compound  symmetry  method  volume [Å³ per atom]
monoclinic HgBe$_3$O$_4$  P2$_1$  r²SCAN+rVV10  9
monoclinic CaIn$_2$O$_2$  Cm  r2SCAN meta-GGA  17
monoclinic Ta$_7$C  C2/m  r2SCAN meta-GGA  17
ScVCoB6  Pbam  r2SCAN meta-GGA  8
triclinic Sr$_{11}$Ru$_{10}$O$_{33}$  P$\bar{1}$  r2SCAN meta-GGA  12
cubic Sr$_6$ZrSe$_8$  Fm$\bar{3}$m  r2SCAN meta-GGA  32
GdNbSiN4  Pnma  r2SCAN meta-GGA  13
rhombohedral NiFeAl$_2$S$_5$  R3m  r²SCAN+rVV10  18
LuYCo2C2  P-4m2  r2SCAN meta-GGA  15
CaNi3Se4  Cmcm  r2SCAN meta-GGA  18
monoclinic Nb$_3$V$_2$Ge  C2  r2SCAN meta-GGA  16
orthorhombic Be$_{23}$Si$_5$N$_{22}$  Pmm2  r2SCAN meta-GGA  7
MoTiO₄F₂  Pc  r²SCAN+rVV10  13
orthorhombic Sr$_2$LaCoO$_5$  Ccce  r²SCAN+U  15
tetragonal ScIrH$_3$  P4/mbm  r2SCAN meta-GGA  9
SrTiInSi2  Cmc21  r2SCAN meta-GGA  24
monoclinic CrAuAl$_2$  Pm  r2SCAN meta-GGA  15
triclinic Fe$_9$O$_{11}$(OH)$_4$Br  P1  r²SCAN+U+rVV10  12
monoclinic CrHf$_3$N$_5$  C2/m  r2SCAN meta-GGA  11
rhombohedral Sn$_3$Bi$_2$  R$\bar{3}$m  r²SCAN+rVV10  36
monoclinic Fe$_2$(P$_2$O$_7$)Cl$_2$  C2  HSE06 hybrid DFT  19
ZnSnSb2  F-43m  r²SCAN+rVV10  31
orthorhombic MoAu$_5$P$_4$  Cmc2$_1$  r²SCAN+rVV10  17
orthorhombic Gd$_2$UHfO$_8$  Pmm2  r2SCAN meta-GGA  12
orthorhombic TiNbAsSe  Pmc2$_1$  DFT (PBEsol)  17
orthorhombic LaInSe$_3$  Pnma  r²SCAN+rVV10  28
rhombohedral NaInGeAs  R$\bar{3}$m  r²SCAN+rVV10  25
monoclinic Y$_5$B  P2$_1$/c  r2SCAN meta-GGA  29
orthorhombic LaAgSb$_2$O$_5$  Pca2$_1$  r²SCAN+rVV10  15
monoclinic Bi$_2$ZnTiO$_6$  Cm  r²SCAN+D4  14
orthorhombic CaMn$_4$Al$_6$Si$_2$  Immm  r2SCAN meta-GGA  15
ZrSbAs  P2/m  r2SCAN meta-GGA  25